DFT results

crystal & system & theory & remark & thermodynamically stable charge state for all Fermi levels in the gap of amorphous In$_3$GaZn$_2$O$_8$ [e] \\
\hline
Al_In defect near the interface between amorphous Al$_2$O$_3$ and the amorphous In$_3$GaZn$_2$O$_8$ beneath it & 6.6 Å from interface 1 in a-In$_3$GaZn$_2$O$_8$, coordinated by 6 O & HISS & one site in one model; shallow levels aren't counted & 0.00 \\
Ga_Hf defect near the interface between amorphous HfO$_2$ and the amorphous In$_3$GaZn$_2$O$_8$ beneath it & 1.4 Å from interface 1 in a-HfO$_2$, coordinated by 6 O & TASK & one site in one model; shallow levels aren't counted & -1 \\